Calculated properties

crystal; symmetry; method; result
Ba6Ag5Ge; Immm; r2SCAN meta-GGA; "C44 15.2 GPa; C55 9.7 GPa; C66 13.3 GPa"
La2NiGa6; Fm-3m; r2SCAN meta-GGA; "C11 156 GPa; C12 44.8 GPa; C44 35.2 GPa"
Ti6ZnTe2; P-62m; r2SCAN meta-GGA; "C11 205 GPa; C12 104 GPa; C13 72.6 GPa; C33 178 GPa; C44 56.1 GPa"
FeNiP; P-62m; r2SCAN meta-GGA; "C11 283 GPa; C12 128 GPa; C13 119 GPa; C33 238 GPa; C44 84.0 GPa"
CuRhF5; C2/c; r2SCAN+rVV10; "C44 8.5 GPa; C55 46.5 GPa; C66 7.7 GPa; C15 42.0 GPa; C25 7.1 GPa; C35 22.1 GPa"
Ca2CuNSe; P4/mmm; r2SCAN meta-GGA; "C11 138 GPa; C12 44.7 GPa; C13 36.6 GPa; C33 230 GPa; C44 33.3 GPa; C66 59.9 GPa"
Y2AgSi2; C2/m; r2SCAN meta-GGA; "C44 66.9 GPa; C55 65.5 GPa; C66 73.2 GPa; C15 -2.8 GPa; C25 5.3 GPa; C35 3.2 GPa"
Mn4InGeC2; P-6m2; r2SCAN meta-GGA; "C11 255 GPa; C12 72.1 GPa; C13 86.2 GPa; C33 244 GPa; C44 97.4 GPa"
Rh2As; Pnma; r2SCAN meta-GGA; "C44 33.3 GPa; C55 21.0 GPa; C66 94.6 GPa"
SnMoO2; P2/c; r2SCAN+U; "C44 34.0 GPa; C55 38.9 GPa; C66 36.5 GPa; C15 34.0 GPa; C25 -6.5 GPa; C35 3.9 GPa"
CaLaCrSnO6; Pc; r2SCAN+U; "C11 293 GPa; C12 133 GPa; C13 122 GPa; C22 279 GPa; C23 109 GPa; C33 300 GPa"
FeP2TeO8; P-1; r2SCAN+U; "C44 15.2 GPa; C55 21.1 GPa; C66 12.8 GPa; C14 -2.8 GPa; C15 6.3 GPa; C16 6.7 GPa"
Ca4In5; P63/mmc; r2SCAN meta-GGA; "C11 69.6 GPa; C12 23.0 GPa; C13 21.1 GPa; C33 54.0 GPa; C44 8.0 GPa"
La6Pd13Zn4; Im-3m; r2SCAN meta-GGA; "C11 139 GPa; C12 89.0 GPa; C44 46.5 GPa"
SrAu4Zn2; I4/mmm; r2SCAN meta-GGA; "C11 129 GPa; C12 95.9 GPa; C13 62.7 GPa; C33 175 GPa; C44 16.0 GPa; C66 13.2 GPa"
SrLa5Zn6; Cmmm; r2SCAN meta-GGA; "C11 83.5 GPa; C12 19.3 GPa; C13 34.5 GPa; C22 83.7 GPa; C23 33.5 GPa; C33 67.3 GPa"
Zr3NiPt2Zn3; P-62m; r2SCAN meta-GGA; "C11 209 GPa; C12 119 GPa; C13 140 GPa; C33 171 GPa; C44 73.2 GPa"
Mo2BC; Cmcm; r2SCAN meta-GGA; "C11 557 GPa; C12 212 GPa; C13 220 GPa; C22 581 GPa; C23 204 GPa; C33 587 GPa"
ZrMo3B2C2; Amm2; r2SCAN meta-GGA; "C44 165 GPa; C55 150 GPa; C66 239 GPa"
La3TiSb5; P63/mcm; r2SCAN+rVV10; "C11 115 GPa; C12 46.4 GPa; C13 35.1 GPa; C33 124 GPa; C44 36.6 GPa"
AgCrP2S6; P2/c; r2SCAN+rVV10; C46 -3.8 GPa
Y2NiTiO6; P21/c; r2SCAN+U; "C11 301 GPa; C12 144 GPa; C13 121 GPa; C22 321 GPa; C23 140 GPa; C33 280 GPa"
V3S5; P1; r2SCAN meta-GGA; "C24 12.3 GPa; C25 0.5 GPa; C26 -1.7 GPa; C34 27.2 GPa; C35 4.9 GPa; C36 0.7 GPa"
TiGeSi; C2/c; r2SCAN meta-GGA; "C11 281 GPa; C12 26.4 GPa; C13 90.2 GPa; C22 276 GPa; C23 35.6 GPa; C33 373 GPa"
Ca2RuIrO6; C2/m; r2SCAN meta-GGA; C46 2.5 GPa
Sr3Mg4Ga4; Immm; r2SCAN meta-GGA; "C44 21.6 GPa; C55 28.7 GPa; C66 37.6 GPa"
kröhnkite-type Na2Mn(SO4)2·2H2O; -; r2SCAN+U; "C44 17.9 GPa; C55 35.3 GPa; C66 16.9 GPa; C15 -6.9 GPa; C25 0.4 GPa; C35 -7.1 GPa"
Ba4SrBi3O12; Im-3m; r2SCAN meta-GGA; "C11 224 GPa; C12 54.7 GPa; C44 47.1 GPa"
YSc2MgPt2; P-3m1; r2SCAN meta-GGA; "C11 147 GPa; C12 91.5 GPa; C13 57.0 GPa; C33 107 GPa; C44 33.3 GPa; C14 -1.7 GPa"
In2GaF5; C2/c; r2SCAN+rVV10; C46 -2.2 GPa
Sr2NiPdGa4; Amm2; r2SCAN meta-GGA; "C11 102 GPa; C12 59.6 GPa; C13 35.0 GPa; C22 128 GPa; C23 33.0 GPa; C33 81.0 GPa"
PrB3O6; C2/c; r2SCAN meta-GGA; "C44 95.3 GPa; C55 97.5 GPa; C66 56.6 GPa; C15 42.9 GPa; C25 32.1 GPa; C35 39.2 GPa"